Computed values

Compound	Space group	System	Theory	Net spin on all the C atoms [electrons]	Net spin on all the Ga atoms [electrons]	Net spin on all the O atoms [electrons]	Net spin on all the Si atoms [electrons]
4H-CSi	P63mc	oxygen–gallium defect pair (O_C–Ga_Si), 4H polytype, charge 0, spin 1/2, on the hexagonal site of Si and the quasi-cubic site of C, about C1 symmetry	PBEsol on HSE06 geometries	0.24	0.04	0.09	0.63